HSE06 run on CsMg2Cd2As3 (P-4m2), Ba substituting for Cs, 1 in 4 finished: calculated largest E_g near the Fermi energy = 1.163 eV, calculated energy of the lowest unoccupied state relative to the highest occupied state = 0.000 eV
HSE06 run on Nb6Mg3O11 (P-3m1), As substituting for Mg (AsMg) (4-fold site), 1 out of 6 finished: calculated largest E_g near the Fermi energy = 0.942 eV, calculated energy of the lowest unoccupied state relative to the highest occupied state = 0.000 eV
r2SCAN run on AlGaN2 (R3m), S substituting for N (SN) (next to 1 Al and 3 Ga), 1 out of 16 finished: calculated largest E_g near the Fermi energy = 1.995 eV, calculated energy of the lowest unoccupied state relative to the highest occupied state = 0.000 eV
RS-DDH run on KAs4O6Br (P6/mmm), neutral O vacancy, 36-atom cell finished: calculated largest E_g near the Fermi energy = 3.943 eV, calculated energy of the lowest unoccupied state relative to the highest occupied state = 3.943 eV